Computed values

Crystal & Space group & Case & Theory & Remark & Result & observed \\
\hline
CdS$_{2}$Zn & Pmm2, No. 25 & neutral V$_\text{Cd}$ defect (site 2 of 2), 24-atom cell & LDA & doubtful: the moment doesn't fit the electron count, so bands are partly filled on this k-mesh & net magnetic moment of the simulation cell (spin only) 1.1 Bohr magnetons; maximum local spin moment 0.350 Bohr magnetons & - \\
BaCuSbTe$_{3}$ & P2$_{1}$/m, No. 11 & - & r2SCAN & - & calculated E$_{g}$^dir 0.684 eV & - \\
thortveitite-type Sc2Ge2O7 & C2/m & - & MN12-SX & - & calculated widest gap in the density of states around E$_{F}$ 6.220 eV; calculated energy gap between occupied and unoccupied states 6.220 eV & - \\
Pt$_{7}$Rh$_{3}$ & - & (100) thin film, about 14 Å thick ({110} on the underlying cubic axes), with Au for the outermost Pt & HSE06 & - & calculated band gap E$_{g}$ 0.0 eV & - \\
Ru$_{5}$Ta$_{2}$V & Pbam, No. 55 & - & HSE06 & - & DOS within ~0.4 eV of E$_{F}$ 0.316 states/eV per atom & - \\
NbRb$_{2}$Se$_{8}$TaTl$_{4}$ & P$\bar{4}$2m, No. 111 & - & HSE06 & - & lowest photon energy hν with α ≥ 10 μm⁻¹ 3.160 eV; R at 589 nm 21.19 %; optical constant n at 589 nm 2.706; absorption index k at 589 nm 0.000; optical constant n at 193 nm 1.663; absorption index k at 193 nm 1.798 & - \\
In2S3 & R-3c & Ru substituting for In, 1 in 12 & r2SCAN & - & net magnetic moment of the simulation cell (spin only) 1.001 Bohr magnetons; maximum local spin moment 0.711 Bohr magnetons & - \\
Hg$_{2}$Mo$_{2}$O$_{7}$ & P2/c, No. 13 & Pt$_\text{Hg}$ defect, 1 in 8 & PBEsol & - & energy of substitution 1.3 eV & - \\
Na$_{2}$O$_{6}$TeTi (11$\bar{2}$0) surface & R$\bar{3}$, No. 148 & 10.8 Å film & r²SCAN+D3(BJ)-ATM & - & ionization energy 7.1 eV & - \\
modified-fluorite ruthenium oxide & - & Se$_\text{Ru}$ defect, 12.5% Se & r2SCAN & - & DOS within ~0.4 eV of E$_{F}$ 0.522 states/eV per atom & - \\
TiGeO4 & Pmmm & - & AM05 & - & calculated widest gap in the density of states around E$_{F}$ 1.338 eV; calculated energy gap between occupied and unoccupied states 1.338 eV & - \\
cryolite-type sodium hexafluoroscandate (001) surface & - & 16.2 Å film & HISS & - & E$_{vac}$ − E$_{CBM}$ 0.7 eV & - \\
Ag$_{5}$Al$_{3}$ & C2/m, No. 12 & neutral V$_\text{Ag}$ defect (site 1 of 3), 24-atom cell, Ag-rich & HSE06 & doubtful: it includes the strain energy of another functional's geometry & formation enthalpy 0.6 eV & - \\
Cu$_{3}$La$_{3}$Ni (100) surface & C2/m, No. 12 & 10.0 Å film & SOGGA & doubtful: it includes the strain energy of another functional's geometry & γ$_{surf}$ 1.2 J m-2 & - \\
MoZn$_{3}$ (0001) surface & P6$_{3}$/mmc, No. 194 & 4.4 Å film & HSE06 & - & calculated band gap E$_{g}$ 0.0 eV & - \\
B-Nb2O5 & C2/c & Lu substituting for Nb, 1 in 8 & LDA & - & net magnetic moment of the simulation cell (spin only) 1.998 Bohr magnetons; maximum local spin moment 0.567 Bohr magnetons & - \\
SrPtAgGa2 & Cmme & Cd substituting for Ag, 1 in 6 & r2SCAN & - & lattice constant a 6.287 Å; unit-cell edge length b 6.301 Å; unit-cell parameter c 10.55 Å; ⟨d⟩ from the doped site to its 4 NNs 2.741 Å; change in average atomic volume 0.633 % & - \\
Zr2IrCo & R-3m & neutral Co-on-Zr antisite, 32-atom cell & GAM & - & DOS within ~0.4 eV of E$_{F}$ 0.720 states/eV per atom; electron spin polarization in an energy window around E$_{F}$ -10.68 %; net magnetic moment of the simulation cell (spin only) 2.28 Bohr magnetons; maximum local spin moment 1.998 Bohr magnetons & - \\
NbNiSn & P6$_{3}$/mmc, No. 194 & - & optB88-vdW & - & DOS within ~0.4 eV of E$_{F}$ 0.892 states/eV per atom & - \\
ZrCu2Ga & Fm-3m & Al substituting for Ga, 1 in 8 & PET-OMAD-S (machine-learned potential) & - & energy of substitution -0.2 eV & - \\
Cu6AlSn & P-6m2 & - & LDA & - & DOS within ~0.4 eV of E$_{F}$ 0.292 states/eV per atom & - \\
YGe & I41/amd & - & LDA & doubtful: it includes the strain energy of another functional's geometry & ΔH$_{f}$ -1.0 eV per atom & - \\
HfInPtRh (100) surface & I$\bar{4}$m2, No. 119 & 6.3 Å film & r²SCAN+SOC & doubtful: it includes the strain energy of another functional's geometry & γ$_{surf}$ 1.8 J m-2 & - \\
InPd4Sb3 & - & (010) film, about 11 Å thick (on the ordered crystal's own axes), with Bi for the outermost Sb & HISS+SOC & doubtful & DOS within ~0.2 eV of E$_{F}$ 0.406 states/eV per atom & - \\
zinc-blende ZnS & - & - & TM & - & calculated widest gap in the density of states around E$_{F}$ 2.266 eV; calculated energy gap between occupied and unoccupied states 2.266 eV & band gap 3.67 eV (sphalerite) \\
Au$_{3}$O$_{6}$Tl & C2/m, No. 12 & - & r2SCAN & - & calculated widest gap in the density of states around E$_{F}$ 1.279 eV; calculated energy gap between occupied and unoccupied states 1.279 eV & - \\
Ge$_{2}$Hf$_{2}$Ti (101) surface & P4/mbm, No. 127 & 9.8 Å film & r2SCAN & - & γ$_{surf}$ 2.2 J m-2 & - \\
AlClS & P2$_{1}$/m, No. 11 & - & r²SCAN+D3(BJ) & - & lattice constant a 5.377 Å; unit-cell edge length b 3.642 Å; unit-cell parameter c 7.396 Å & - \\
Ca$_{3}$Cu$_{2}$Ge$_{6}$Pd$_{4}$Sr & Cm, No. 8 & - & r2SCAN & - & Ca–neighbour distance averaged over the 14 closest atoms 3.254 Å; Sr–neighbour distance averaged over the 14 closest atoms 3.295 Å & - \\
Sr3ScIn12 & P4/mmm & Pb substituting for In (site 3 of 5), 1 in 24 & r2SCAN & - & DOS within ~0.4 eV of E$_{F}$ 0.470 states/eV per atom & - \\
ferroelectric monopotassium phosphate & - & Ge$_\text{P}$ defect, 1 in 4 & HSE06 & - & lattice constant a 10.72 Å; unit-cell edge length b 10.94 Å; unit-cell parameter c 7.147 Å; ⟨d⟩ from the doped site to its 4 NNs 1.752 Å; change in average atomic volume 4.374 % & - \\
VNbO4 & C2/c & - & r²SCAN+D3(BJ)-ATM & - & average volume per atom 10 Å³/atom & - \\